Simulation summary

With r2SCANh, we obtain for ScInS2 (space group P63/mmc) an enthalpy of formation of -1.54 eV atom⁻¹.
With r2SCAN+rVV10, we obtain for beta-white phosphorus an enthalpy of formation of 0.17 eV atom⁻¹. Measurements on P (red) find a formation enthalpy of -18 kJ/mol (relative to white P).
Calculations on Eu2Pd3AuGa4 (space group P4mm) with DFT (r2SCAN) yield an enthalpy of formation of -0.76 eV atom⁻¹.
Calculations on the palladium selenide Pd4Se (space group P-42_1c) with DFT (r2SCAN) yield an enthalpy of formation of -0.17 eV atom⁻¹.
With r2SCAN+U, we obtain for the gallium vanadium oxide GaV2O5 (space group P-1) an enthalpy of formation of -2.40 eV atom⁻¹.
With DFT (r2SCAN), we obtain for cubic magnesium peroxide an enthalpy of formation of -1.87 eV atom⁻¹. Experiment gives it a formation enthalpy of -2.152 eV/atom (298 K).
Calculations on the calcium cadmium germanide CaCdGe (space group P-62m) with DFT (r2SCAN) yield an enthalpy of formation of -0.58 eV atom⁻¹.
Calculations on the lithium calcium arsenide LiCaAs (space group Pnma) with DFT (r2SCAN) yield an enthalpy of formation of -1.23 eV atom⁻¹.
Calculations on SnGe3Te4 (space group Pm-3m) with r2SCAN+rVV10 yield an enthalpy of formation of -0.06 eV atom⁻¹.
With DFT (r2SCAN), we obtain for the Mn-Ga-Al compound MnGaAl3 (space group Imma) an enthalpy of formation of -0.08 eV atom⁻¹.
Calculations on La2Ni2O5 (space group C2/c) with r2SCAN+U yield an enthalpy of formation of -2.55 eV atom⁻¹.
With DFT (r2SCAN), we obtain for Pb8Te (space group R-3m) an enthalpy of formation of 0.02 eV atom⁻¹.
With DFT (r2SCAN), we obtain for NiAs-type barium oxide (space group P6_3/mmc) an enthalpy of formation of -2.74 eV atom⁻¹. Experiment gives BaO (Fm-3m) a formation enthalpy of -558.2 kJ/mol (298 K).
Calculations on the Ti-Sn compound Ti5Sn (space group P2_1/m) with DFT (r2SCAN) yield an enthalpy of formation of -0.22 eV atom⁻¹.
With DFT (r2SCAN), we obtain for the samarium silver fluoride SmAgF4 (space group P-6) an enthalpy of formation of -3.38 eV atom⁻¹.
Calculations on O9Ta2Te2 (space group P2_1/c) with DFT (r2SCAN) yield an enthalpy of formation of -2.17 eV atom⁻¹.
With DFT (r2SCAN), we obtain for CeAlSi2 (space group P-3m1) an enthalpy of formation of -0.53 eV atom⁻¹.
Calculations on ZnAlPSe (space group R3m) with DFT (r2SCAN) yield an enthalpy of formation of -0.79 eV atom⁻¹.
Calculations on As2O6Pb (space group P-31m) with DFT (r2SCAN) yield an enthalpy of formation of -1.39 eV atom⁻¹.
With r2SCAN+U, we obtain for the nickel manganese scandium oxide NiMnSc2O6 (space group R3) an enthalpy of formation of -2.76 eV atom⁻¹.
With DFT (r2SCAN), we obtain for OSr2Te (space group P4/nmm) an enthalpy of formation of -2.25 eV atom⁻¹.
With DFT (r2SCAN), we obtain for the Zr-Cu compound Zr2Cu7 (space group C2/m) an enthalpy of formation of -0.17 eV atom⁻¹.
Calculations on Bi2S3Sn2Te2 (space group P-3m1) with r2SCAN+rVV10 yield an enthalpy of formation of -0.38 eV atom⁻¹.
With DFT (r2SCAN), we obtain for the Gd-Mg-Sn compound GdMgSn (space group I4/mmm) an enthalpy of formation of -0.65 eV atom⁻¹.